First-principles data

## PtCoCuAl (P4mm)
PBE results
cell volume per atom: 13 Å^3/atom

## CsLaZr2O6 (Amm2), -2% uniaxial strain along [010]
PBE results
unit cell dimension a: 8.446 Å
unit-cell parameter b: 5.822 Å
c lattice constant: 6.028 Å
crystal density: 6.165 g/cm3
average nearest-neighbor distance: 2.207 Å
minimum distance from Cs to its nearest neighbors: 2.911 Å

## PtZn3SiS2 (R-3m)
PET-OMat-S (machine-learned potential) results
remark: without LO-TO splitting
highest optical phonon frequency at Γ: 286 cm⁻¹

## Sc3GaSi (Pm-3m)
rev-vdW-DF2 results
polycrystalline P-wave velocity: 5.893 km/s
polycrystalline shear wave velocity: 3.475 km/s
Debye characteristic temperature from elastic data: 396.6 K

## IrRhCu6 (P-6m2), at 8 GPa
PBEsol results
cell volume per atom: 12 Å^3/atom

## ScGaGeSiO7 (P1), -3% biaxial strain in the (001) plane
r2SCAN+D3(BJ)-ATM results
hole effective mass m_h* harmonically averaged over directions: 1.531 m₀

## SnPd4Te5Se5 (P3m1), -0.75% uniaxial strain along [1-100]
rev-vdW-DF2 results
cell volume per atom: 23 Å^3/atom

## BiSn (Fm-3m), +1% uniaxial strain along [110]
PBE+D3(BJ) results
energy relative to the unstrained structure: 0.226 meV atom⁻¹
longitudinal stress in uniaxial tension (+) or compression (−): 0.243 GPa